crystal & symmetry & case & functional & remark & result \\
\hline
W & Im3̄m & substrate-free layer, 2.92 nm thick, parallel to the (110) plane, thickness 13 ML, temperature 300 K, current direction [11̄1̄] & PBEsol + non-self-consistent spin-orbit coupling on rescaled r2SCAN geometries & not checked against measurements & Sharvin conductance per unit width 35.5 G₀/nm; conductance per unit cross-section in the ballistic limit 0.947 ×10¹⁵ S/m²; ballistic conductance per unit area relative to bulk 1.09; (σ/τ)/(σ/τ)_bulk at equal constant τ 0.929 \\
hydroxylated monoclinic ZrO2(-111), with 4.5 bridging OH per nm² & - & reaction O-H* + InMe3 → O-InMe2* + CH4 (first ligand exchange), 1.33 nm² cell & r2SCAN+rVV10 & this method missed its lab check on barriers & transition-state energy above the adsorbed reactants 0.81 eV; transition state energy E_TS referenced to the non-interacting reactants -0.59 eV; ΔE‡_rev (adsorbed products → TS) 1.77 eV; overall barrier E_b (biggest climb from any state to a downstream state, up to and including desorption) 0.81 eV \\
Si₃N₄ & P6₃/m & β-Si₃N₄ structure, equibiaxial tensile strain in the (112̄0) plane, out-of-plane lattice relaxed & r2SCAN & - & frequency of the softest non-translational phonon mode in a small supercell under 12% biaxial strain (negative values denote imaginary modes) 5.08 THz; frequency of the softest non-translational phonon mode in a small supercell under 16% biaxial strain (negative values denote imaginary modes) 4.56 THz \\
bare Ru(0001) & - & bis(2,4-dimethylpentadienyl)ruthenium adsorbed on a full inhibitor layer of acetic acid (bound by AcOH → C2H3O2* + ½ H2; 7.6 per nm²), 1.57 nm² cell & r2SCAN+rVV10 & not checked against measurements & molecular E_ads, negative for exothermic adsorption -0.53 eV \\
[Ca(C₄H₄O₆)(H₂O)₅] in aqueous solution & - & dodecahedral, singlet, ligand bound by 2 alcohol OH and 1 carboxyl O, protonated at coordinated alcohol O ×2; ligand, in any protonation state: L-tartrate & B3LYP-D4/C-PCM with no outer waters & - & r(O–H) for the most positive H 0.969 angstrom; ZPE 552.2 kJ/mol; coordination number of the Ca center 8 \\
the gas-phase dissociative electron attachment e⁻ + WF5Cl → WF4Cl + F⁻ & - & - & PBE0-D3(BJ)//ωB97X-D3(BJ) & not checked against measurements & thermodynamic threshold (T = 0 K) 1.37 eV \\
Ta₂AlC & P6₃/mmc & - & r2SCAN & - & formation energy -0.61 eV/atom \\
a-HfO₂/a-InGaZnO₄ stack & - & model's only O atom bonded to three Zn and one In in the amorphous InGaZnO4 in a stack & PBEsol on HSE06 geometries & atoms' shifts narrowly missed their lab check; one small model of the interface & initial-state O 1s BE shift vs. the mean BE inside a-InGaZnO₄ 0.15 eV \\